First-principles data

Within GGA-PBEsol, rubidium tribromide in No. 139 is found to have an average volume per atom of 32 Å³ per atom.
ordered GaP$_{0.5}$As$_{0.5}$ in No. 115 was studied in GGA-PBE, where its average volume per atom equals 22 Å³ per atom.
Within PBE+D3(BJ), Au$_{2}$Cu in No. 164 ((0001) in-plane biaxial strain of +1.5%) is found to have an average volume per atom of 16 Å³ per atom.
Within optB88-vdW, ordered W$_{0.5}$Mo$_{0.5}$Te$_{2}$ in No. 187 ((0001) in-plane biaxial strain of +0.5%) is found to have an average volume per atom of 27 Å³ per atom.
Within GFN1-xTB (tight binding), In5GaN6 in P3m1 (-1.5% biaxial strain in the (0001) plane) is found to have an average volume per atom of 16 Å³ per atom.
Within rev-vdW-DF2, NbMo$_{3}$S$_{7}$Se in No. 6 ((001) in-plane biaxial strain of -1.5%) is found to have an average volume per atom of 18 Å³ per atom.
Within GGA-PBEsol, MgZnSi$_{2}$N$_{4}$ in No. 7 (-1.2% uniaxial deformation along [010]) is found to have an average volume per atom of 10 Å³ per atom.
Cr$_{5}$Te$_{8}$ in No. 164 ((0001) in-plane biaxial strain of -2%) was studied in GGA-PBE, where its average volume per atom equals 25 Å³ per atom.